r²SCAN predicts that MoPt₃ (space group Pmmn) (-0.8% (100) biaxial strain) has a longest distance from Pt to its first shell of neighbours of 2.821 Å and a strain normal to the (100) plane of 0.656 %.
r²SCAN gives PtNiGeSi (space group Pmm2) a longest distance from Pt to its first shell of neighbours of 2.865 Å.